DFT results

Within DFT (LDA), In at the Ge position in CuAl2-type FeGe₂ (substitution level 1/16) is found to have a density of states N(E) averaged over approximately EF ± 0.4 eV of 0.603 states/eV per atom, a spin polarization ratio near the Fermi energy of -27.72 % and a maximum site-projected spin moment of 1.267 Bohr magnetons.

Within r2SCAN+SOC, a neutral Zn-on-Au antisite in Nb₄AuZnC₂ [P6̄m2] (32-atom supercell) is found to have a density of states N(E) averaged over approximately EF ± 0.4 eV of 0.447 states/eV per atom.

Within rev-vdW-DF2, Ir at the Ta position in Ta₂PdS₆ [C2/m] (substitution level 1/6) is found to have a density of states N(E) averaged over approximately EF ± 0.4 eV of 0.168 states/eV per atom.

Within mTASK, S at the Te position in Sb₃Te₂Se₂ [C2/m] (doped with 12.5% sulfur) (remark: doubtful: the cells may differ in a second way, such as a distortion that only some of them made, so their differences needn't come from the stated change) is found to have a density of states N(E) averaged over approximately EF ± 0.4 eV of 0.287 states/eV per atom.